Calculated properties

With HSE06, we obtain for MoPtGa (Cmmm, #65) (-1% uniaxial strain along [100]) (remark: doubtful: it relaxed to a cell whose proportions differ from the given one's by over 8%) a calculated band gap of 0.00 eV.